compound; system; functional; remark; result
gas-phase reaction CH2SH⁻ → H2CS + H⁻; parent molecule: sulfanylmethyl radical; ωB97M-V//ωB97X-D3(BJ); not checked against measurements; E_diss at 0 K 1.66 eV
hcp ruthenium; point defect O_i, lowest-energy state along the hop path; RPBE; the same calculation in PBEsol missed its lab check; "lowest eigenvalue of the elastic dipole tensor (positive for lattice expansion) 17.5 eV; intermediate principal elastic dipole component (sign convention: positive = expansive) 17.5 eV; largest principal value of the elastic dipole tensor (positive for lattice expansion) 30.3 eV"